DFT results

Task: estimate the PBEsol ΔSCF on r2SCAN+rVV10 geometries result for a C atom (bonded to 2 H and 2 C) of intact adsorbed Si(nPr)(OMe)3 on bare Ru(0001) (coverage 0.63 per nm²) (remark: its lab check passed, but had no case like this).
Answer: BE(C 1s) relative to the Fermi edge with single-line experimental calibration 284.78 eV

Task: estimate the rev-vdW-DF2 result for Al(acac)(CH3)2/Cu(111) (acac: acetylacetonate).
Answer: ΔZPE of adsorption -0.01 eV, net Bader charge of the adsorbate 0.01 e, ΔΦ upon adsorption (1 adsorbate per 1.41 nm²) -0.27 eV and top harmonic vibrational frequency of the adsorbed species 3111 cm⁻¹

Q: What does HSE06 on r2SCAN geometries give for an O atom (bonded to 3 Ga; 3.12 Å from the defect) at an O vacancy holding two H (charge 0; as two H on metals; the missing O was bonded to 2 Ga and 2 Zn; nearest metals Ga at 2.2 Å, Ga at 2.4 Å, Zn at 2.5 Å, Zn at 2.6 Å and Ga at 3.6 Å) in gallium zinc oxide (amorphous, 2 Ga per 1 Zn) (remark: such values missed their lab check; a learned potential made the glass)?
A: The ¹⁷O quadrupolar coupling constant C_Q is 6.46 MHz.

Q: What does rev-vdW-DF2 give for SiCl4 on Si-terminated MnP-type RhSi(011) (cell axes b < a < c) pre-covered with 20.2 Rh/nm² (1.58 nm² cell)?
A: The net Bader charge of the adsorbate is 0.02 e, the change in work function due to adsorption is -0.54 eV and the top harmonic vibrational frequency of the adsorbed species is 596 cm⁻¹.

Q: What does HSE06+D3(BJ) give for a regular Hf-O bond near the interface of amorphous HfO2 on monolayer WSe2 (2.4 Å into the amorphous HfO2 from interface 1, total charge 0, reaction: Hf-O + HF → Hf-F + H-O) (remark: one path at one site in one model; not checked against measurements)?
A: The initial-state energy relative to the isolated neutral site and gas-phase HF is -0.64 eV, the apparent activation energy relative to the separated neutral site and gas-phase HF is 0.41 eV and the ΔEFS vs. neutral site + HF(g) is -0.86 eV.

Task: estimate the DFT-r2SCAN result for a tin interstitial defect in Mo2C (space group Pbcn) (remark: not checked against measurements).
Answer: Sn defect formation energy (reference: elemental bulk Sn) 7.47 eV

Task: estimate the DFT (LDA) result for Ce-substituted Pca2₁ HfO2, 12.5% of cation sites ((111) film at 0% biaxial strain, one quasi-random Hf28Ce4O64 cell, uniform polarization reversal with the polar and spacer layers swapping roles) (remark: not checked against measurements).
Answer: energy offset of the reversed-polarization state from the starting state, without dopant migration 6.1 meV per formula unit and half the switched polarization along c 50.4 μC/cm²

Q: What does r2SCAN+rVV10 on rev-vdW-DF2 geometries give for an ordered monolayer of the silanetriol C4H12O3Si (O-H* + R-Si(OH)3 → O-Si(OH)2R* + H2O, R = butyl) on monoclinic HfO2(-111), hydroxylated with 2.3 singly coordinated (terminal) OH and 2.3 bridging OH per nm² (2.29 molecules per nm², 1 per cell) (remark: not checked against measurements; the silanes aren't cross-linked; protons moved, so the layer isn't quite the equation's product; includes a rearrangement of the surface)?
A: The per-molecule reaction energy ΔEr (from the uncoated surface and gaseous reactant, ΔEr < 0 favorable) is -1.94 eV.

Task: estimate the DFT-HSE06 result for an arsenic-for-nitrogen substitution in β-Si3N4 (6h N site, charge -2, As relaxed off the site) (remark: its small supercell probably lowers the symmetry).
Answer: interatomic distance from As to each of its 2 nearest Si among the neighbours of As and of its original site 2.21 Å, As–Si stretching force constant for the 2 nearest Si atoms among the neighbors of As and of its initial site 14.4 eV/Å², As–Si distance for the 3rd nearest Si atom among the neighbors of As and of its initial site 2.22 Å and radial force constant for the 3rd shortest As–Si contact (counting Si atoms neighbouring As or its unrelaxed site) 12.5 eV/Å²

Q: What does r2SCAN-D4//ωB97X-D3(BJ) give for the gas-phase abstraction Mo((CH3)3CN)2(N(CH3)2)2 + OH → Mo(CH3C(CH2)(CH3)N)((CH3)3CN)(N(CH3)2)2 + H2O (remark: the same calculation in ωB97M-V missed its lab check on activation energies)?
A: The enthalpic barrier at 298 K from infinitely separated reactants along the doublet reaction path is -43.6 kJ/mol.

Q: What does harmonic transition-state theory on rev-vdW-DF2 give for the CO2* → CO* + O* step on an Mo(321) surface pre-dosed with 9.0 CO per nm² (1.11 nm² cell) (remark: this method missed its lab check on clean surfaces' barriers; the layer rearranges into a higher form than its reference, and a lower one may exist; the layer has a lower arrangement that the search missed; the barrier may be far too high, as the path may not begin at the reactant's lowest pose; the search may have missed a lower arrangement of the layer)?
A: The log₁₀ of the forward rate constant kf (s⁻¹) at 200 °C is 6.6, the log₁₀ of the forward rate constant kf (s⁻¹) at 300 °C is 7.9 and the log₁₀ of the forward rate constant kf (s⁻¹) at 400 °C is 8.8.

Q: What does ωB97M-V/SMD//B3LYP-D4 give for Ge cluster model Ge(OH)F2-GeH3 undergoing Ge-Ge oxidation by peroxyacetic acid in water (3 further explicit waters, etchant at 1 mol/L, multistep oxidation) (remark: this method missed its lab check)?
A: The electronic energy of the reactant complex relative to the isolated reactants is -35.7 kJ/mol, the electronic energy of the first intermediate relative to the separated reactants (with the bond broken and nothing in its place) is -26.2 kJ/mol, the TS2 electronic energy (H transfer, vs. free reactants) is -21.6 kJ/mol, the electronic energy of the second intermediate relative to the separated reactants (with the bond broken and nothing in its place) is -27.1 kJ/mol, the electronic energy of the third transition state relative to the separated reactants (Ge-O forms, O-O breaks and 2 H transfers) is 38.3 kJ/mol and the ΔE_elec of the product complex vs. separated reactants is -412.8 kJ/mol.

Q: What does DFT-HSE06 give for a gold interstitial defect in GaP (in the lowest form on its migration path) (remark: a rival form or path lies close; not checked against measurements)?
A: The lowest principal value of the defect elastic dipole, q = +1, Fermi energy at the valence-band maximum (expansion positive) is 9.9 eV, the intermediate principal value of the elastic dipole tensor (positive = expansive) for charge state +1, Fermi level at the VBM is 10.7 eV and the largest principal value of the elastic dipole tensor in charge state +1 with the Fermi level at the VBM (positive for lattice expansion) is 18.4 eV.

Task: estimate the BEEF-vdW on rev-vdW-DF2 geometries result for an ordered monolayer of the carboxylic acid C7H6O2 (R-COOH → RCOO* + H*, R = phenyl, H* on a surface anion) on pristine (110) face of RuO2 (3.4 molecules per nm², 2 per cell) (remark: this kind of calculation missed its lab check; r2SCAN+rVV10's magnetism here may be an artefact; such changes were mostly too negative; without spin, though the layer may be magnetic).
Answer: ΔWF upon coating -0.98 eV

Q: What does r2SCAN with HSE06 band edges give for a rhenium-for-zirconium substitution in zircon (ZrSiO4) (remark: a charge may not be stable; the carriers may be the host's own)?
A: The minimum stable charge state is -3 e.

Task: estimate the DFT-r2SCAN result for an O atom (bonded to 2 In and 1 Ga; 3.49 Å from the defect) at an O vacancy (charge 0; the missing O was bonded to 1 In, 1 Ga and 2 Zn; nearest metals Ga at 1.6 Å, In at 1.6 Å, Zn at 2.7 Å, Zn at 2.9 Å and Ga at 3.1 Å) in amorphous mixed oxide of indium, gallium and zinc in the atomic proportions 1:1:2 (remark: such values missed their lab check; a learned potential made the glass; the sign means little, as η is near 1).
Answer: ¹⁷O quadrupolar coupling constant C_Q 4.12 MHz and EFG asymmetry parameter η 0.98

Task: estimate the PBEsol on HSE06 geometries result for a sulfur-for-nitrogen substitution paired with a titanium-for-aluminum substitution in AlN (charge 0, spin 1, about C3v symmetry, nucleus: S with 3 Al at 2.20 Å and 1 Ti at 2.35 Å, part of the defect, 2.35 Å from the atom with the most spin).
Answer: CQ(³³S) 1.93 MHz and site spin magnetisation (Voronoi-cell integration) 0.090 electrons

Task: estimate the LAK ΔSCF on r2SCAN geometries result for an O atom (neighbours Ga at 1.89 Å (which has 5 O), Ga at 1.90 Å (4 O), Ga at 1.99 Å (5 O), Ga at 2.10 Å (4 O); 3.97 Å from the defect) at an O vacancy holding one H (charge -1; as H on metal; the missing O was bonded to 3 Ga; nearest metals Ga at 1.6 Å, Ga at 1.9 Å, Ga at 2.1 Å, Ga at 3.2 Å and Ga at 3.4 Å) in glassy Ga2O3 (remark: not checked against measurements; a learned potential made the glass; metals trap two of the electrons; without the cell's charged background, about 0.2 eV higher per unit of positive charge).
Answer: O 1s chemical shift in binding energy, referenced to the average of all O sites in the defect-free film 0.66 eV

Q: What does r2SCAN+rVV10 give for monolayer NbOCl2 in the NbOI2 structure (at -1% biaxial strain, in a form with the cell's two metals shifted opposite ways, on the polar form's lattice) (remark: not checked against measurements)?
A: The relative energy (polar phase set to zero) is 4.95 meV per 8-atom cell.

Q: What does HSE06 on r2SCAN geometries give for an In atom (with a share of the trapped electrons; neighbours O at 2.08, 2.13 and 2.18 Å; nearest metal In at 2.92 Å; 1.67 Å from the defect) at an O vacancy (charge 0; the missing O was bonded to 4 In; nearest metals In at 1.7 Å, In at 2.1 Å, In at 2.1 Å, In at 2.3 Å and Ga at 3.3 Å) in amorphous In-Ga-Zn oxide (In:Ga:Zn = 3:2:1) (remark: such values missed their lab check, which had only other elements; a learned potential made the glass)?
A: The ¹¹⁵In NMR quadrupolar coupling parameter C_Q is -226 MHz and the EFG asymmetry parameter η is 0.58.

Task: estimate the LAK with a full core hole on r2SCAN geometries result for an O atom (neighbours Zn at 1.90 Å (which has 4 O), Zn at 1.95 Å (4 O), Zn at 2.01 Å (4 O), In at 2.16 Å (5 O)) in indium zinc oxide (amorphous, 1 In per 3 Zn) (defect-free, quenched sample 7, 1 eV broadening, energy scale calibrated to ZnO's measured peak) (remark: such values missed their lab check; a learned potential made the glass).
Answer: leading-edge position of the O K-edge XAS at σ_abs = 0.25 Mb 532.12 eV, O K-edge XAS centroid (528–548 eV) 538.50 eV, O K-edge XAS peak position (1st of 2 peaks) 537.0 eV and hν at the 2nd of 2 O K-edge absorption maxima 541.6 eV

Task: estimate the DD-r2SCAN result for C on Si's site next to N on Si's site in diamond cubic Si (space group Fd-3m) (net spin 1 μB at charge 0 and 0 μB at charge -1) (remark: such barriers missed their lab check, and real ones can be far lower).
Answer: classical thermal barrier for electron capture from the 1D configuration-coordinate model, starting charge state 0 0.64 eV, electron capture barrier from Marcus theory (initial charge state 0) 0.46 eV and activation barrier for capture of a hole at charge -1, Marcus model 0.48 eV

Task: estimate the PBEsol ΔSCF on r2SCAN+rVV10 geometries result for a C atom (in C2H5O; bonded to 2 H, O and C) of the adsorbed product of the step OH* + EtOH → OEt* + H2O on hydroxylated rutile SnO2(110), with 4.7 terminal OH and 4.7 bridging OH per nm² (coverage 0.78 per nm²) (remark: not checked against measurements; the product may have lower forms).
Answer: shift in C 1s binding energy relative to C bonded to 2 H, O and C in gas-phase ethanol -1.46 eV

Task: estimate the r2SCAN+rVV10 result for the etch reaction MnCl2(s) + N2H4(g) → MnCl2(N2H4)(g) of solid MnCl2 (space group R-3m).
Answer: energy of the overall reaction per atom removed 1.13 eV

Task: estimate the optB88-vdW//rev-vdW-DF2 result for a Cp adlayer on Al-terminated NiAl(100) (1.49 nm² cell) (remark: not checked against measurements).
Answer: mean energy of formation per adsorbate from CH4(g) and H2(g) at 4.7 per nm² 4.84 eV

Task: estimate the rev-vdW-DF2 result for the reaction HfH(NH)Cl* → HfH(NH)* + Cl* on Hf/N-terminated HfN(100).
Answer: Hf–Cl distance in the transition state, breaking bond 3.49 Å, ν‡ (magnitude of the imaginary frequency, fixed slab) 67 cm⁻¹, net Bader charge of the adsorbate at the transition state -1.14 e and zero-point energy correction to the forward activation energy -0.04 eV

Task: estimate the r2SCAN+rVV10 result for the band of the symmetric Co-F stretch of F bonded to two Co and Mo (mixed with the Mo-F stretch of F bonded to two Co and Mo; 2 modes per cell) at the reacting site after the step MoF6 → MoF5* + F* on adsorbate-free Co(0001) (0.8 nm² cell) (remark: not checked against measurements; the product may have lower forms).
Answer: IR intensity per cell with the field normal to the surface 4.2 km/mol

Q: What does rev-vdW-DF2 give for solid Al(C9H15O2)3 (C9H15O2 has SMILES CCCCC(C(C)=O)=C(C)[O-]) (molecular crystal, space group P-1, 2 formula units per primitive cell, hypothetical packing copied from the Co analogue)?
A: The density is 1.228 g/cc.

Q: What does HSE06 at r2SCAN's lattice give for a nitrogen-for-arsenic substitution paired with a selenium-for-arsenic substitution in GaAs (charge +1, Cs symmetry, local vibrational mode: the 2nd highest of 3)?
A: The harmonic vibrational frequency (64-site supercell, single k-point) is 460 cm⁻¹.

Task: estimate the r2SCAN+rVV10 result for the band of the Si-O stretch of OH bonded to Si (mixed with the bend of OH bonded to Si; motion of the slab's own bonds; the lower in wavenumber of 2 such; 3 modes per cell) at the reacting site before the step O-H* + Hf(MeCp)2Me(OMe) → O-Hf(MeCp)2Me* + MeOH on α-cristobalite SiO2(101) surface with 4.9 single silanol groups per nm² (1.6 nm² cell) (remark: such values missed their lab check in r2SCAN+rVV10).
Answer: harmonic wavenumber of the lowest mode in the band 890 cm⁻¹, harmonic frequency ω of the band's highest-frequency mode 916 cm⁻¹, ν̃_harm (E ⊥ surface) 913 cm⁻¹ and ω_harm (E ∥ surface) 903 cm⁻¹

Q: What does DFT (LDA) give for wurtzite-type GaN with calcium substituted on 16.7% and zirconium on 16.7% of the cation sites ((0001) film at 0% biaxial strain, one quasi-random Ga32Ca8Zr8N48 cell) (remark: not checked against measurements)?
A: The piezoelectrically stiffened longitudinal sound velocity along the c axis is 6.56 km s⁻¹.

Q: What does DFT-r2SCAN give for a chromium-for-magnesium substitution in MgO (net spin 3 μB at charge +1 and 4 μB at charge 0) (remark: from an extrapolated curve; such barriers missed their lab check, and real ones can be far lower)?
A: The classical thermal barrier for electron capture from the 1D configuration-coordinate model, starting charge state +1 is 0.00 eV.